DFT results

## NaAgTcF6 (P-31c)
r²SCAN shifted to the HSE06 gap results
index of refraction at 589 nm for light polarized perpendicular to the c-axis: 1.62
n (E ∥ c, λ = 589 nm): 1.61

## tetragonal GaCa4Sb (P4/mmm)
r2SCAN results
shear modulus: 22.0 GPa
Young's modulus: 53.9 GPa
Poisson's ratio: 0.22
mass density: 2.89 g cm⁻³
bulk modulus −V(∂P/∂V): 32.5 GPa
elastic anisotropy index Aᵁ: 0.26

## orthorhombic CuLaRaTe3 (Cmcm)
r²SCAN+rVV10 results
cell volume per atom: 34.1 A^3/atom

## TiNbF6 (I4/mmm)
r²SCAN+U results
effective density of states for holes at T = 300 K: 1.1e+21 cm^-3
energy separation to the next valence band of the same spin: 0.00 eV

## trigonal Ga2Pd2ScAc (P-3m1)
r2SCAN results
Pd–Ga nearest-neighbor distance: 2.59 angstrom
Sc–Ga nearest-neighbor distance: 2.92 angstrom
Ac–Pd nearest-neighbor distance: 3.42 angstrom

## orthorhombic Sn4Ag4Sr3 (Immm)
r2SCAN results
ε2^inter(0.5 eV): 46
ε2^inter(0.75 eV): 30
ε2^inter(1 eV): 16
ε2^inter(1.25 eV): 13
ε2^inter(1.5 eV): 12
ε2^inter(2 eV): 10

## tetragonal ZnPd4Ca2Ge3 (P-4m2)
r2SCAN results
worst-axis ρ0λ: 19.8 ×10⁻¹⁶ Ω m²

## cubic TlLiFr2Br6 (Fm-3m)
r²SCAN+rVV10 results
formation energy relative to the convex hull: 3 meV per atom
mass density: 5.70 g cm⁻³
ΔEf with SOC: -1.423 eV/atom